Computed values

In3GaN3Sb [Pm, #6] was studied in DFT (r2SCAN), where its DOS within ~0.2 eV of EF equals 0.176 states/eV per atom.
PtBr2 [P21/c] was studied in DFT (r2SCAN), where its average distance d_avg from Br to the 2 nearest atoms equals 2.448 angstrom.
Within hybrid DFT (HSE06), InB3P4 [P-4m2, #115] is found to have a calculated VBM–CBM gap of 0.67 eV.
Mg5CdPt4Au2 [I4/mmm, #139] was studied in hybrid DFT (HSE06), where its calculated VBM–CBM gap equals 0.00 eV.
Ba3GeO5 [P-43m, #215] was studied in DFT (r2SCAN), where its static εr equals 15.9.
Within DFT-PBEsol, In5N3P2 [R-3m, #166] is found to have a DOS within ~0.2 eV of EF of 0.236 states/eV per atom, a GH of 50.11 GPa, a VRH-averaged elastic modulus E of 132.3 GPa, an elastic tensor component C11 of 179.0 GPa, an elastic tensor component C12 of 106.3 GPa and an elastic tensor component C13 of 82.59 GPa.
Within sX-LDA, ZrSn2S5Se [P3m1, #156] (biaxial ε∥ = -0.8%, (0001) plane) is found to have a calculated smallest direct gap of 1.574 eV, an energy difference ΔE with respect to the unstrained lattice of 1.628 meV/atom and an average in-plane stress (tensile positive) of -1.362 GPa.
SrLuCo4Ge4 [Cmmm, #65] was studied in DFT-PBEsol, where its E_f equals -0.52 eV/atom.
IrCuSn4 [P4/mmm, #123] was studied in DFT-PBEsol, where its compression modulus equals 97 GPa.
Within DFT-PBEsol, ZrTi2C [C2/m] is found to have a V/N of 15.4 Å3/atom.
Within SOGGA11, In3Al4P7 [R3m, #160] is found to have an electron effective mass of 0.31 m_0.
Ti2Mo2C3 [C2/m] (+1.5% biaxial strain in the (001) plane) was studied in DFT (r2SCAN), where its lowest zone-center optical phonon frequency (negative if imaginary) equals 177.7 cm⁻¹.